Computed values

| formula | system | functional | remark | E<sub>B</sub>, positive when bound, relative to interstitial F 7.0 Å deep in amorphous InGaZnO<sub>4</sub>, E<sub>F</sub> = E<sub>VBM</sub> of amorphous InGaZnO<sub>4</sub> [eV] | F dissociation energy to interstitial F 7.0 Å into a-InGaZnO<sub>4</sub>, E<sub>F</sub> at mid-gap of a-InGaZnO<sub>4</sub> [eV] | E<sub>B</sub>, positive when bound, relative to interstitial F 7.0 Å deep in amorphous InGaZnO<sub>4</sub>, E<sub>F</sub> = E<sub>CBM</sub> of amorphous InGaZnO<sub>4</sub> [eV] |
|---|---|---|---|---|---|---|
| C substituting for O together with added F near the amorphous SiO<sub>2</sub>/amorphous InGaZnO<sub>4</sub> interface (structural model 2) | 6.6 Å into the a-InGaZnO<sub>4</sub> from interface 1 | hybrid DFT (HSE06) | one site in one model; includes a wider rearrangement of the stack; an unsure charge correction; not checked against measurements | -2.32 | 0.76 | 0.76 |